Computed values

With HSE06, we obtain for a single Ge vacancy in the near-interface region of GeO2 on (001)-oriented Ge (3.5 Å deep on the Ge side of interface 1, 4 Ge bonds at the site) (remark: one site in one model; this method missed its lab check) an isotropic Ge-73 hyperfine coupling of the atom with the most spin (charge state -3) of -187.6 MHz.